Simulation summary

According to r2SCAN meta-GGA, As₅Ca₂Cu₆ (107) in I4/mmm has an electron work function of 4.30 eV.